[r²SCAN+rVV10] amorphous SiO2 with 4.1 OH/nm², reaction O-[C2H6ClSi]* + HfCl4 → O-HfCl3* + [C2H6ClSi]Cl at a full inhibitor layer of dichlorodimethylsilane (bound by SiMe2Cl2 + H* → SiC2H6Cl* + HCl; 2.8 per nm²), less one molecule per cell,, 1.45 nm² periodic slab model (remark: one patch of a glass that a learned potential made; the slab has a lower form): reacting Si–Cl bond distance at the saddle point = 2.54 angstrom, reacting Hf–O bond distance at the saddle point = 2.39 angstrom, reacting Si–O bond distance at the saddle point = 1.81 angstrom, reacting Hf–Cl bond distance at the saddle point = 2.55 angstrom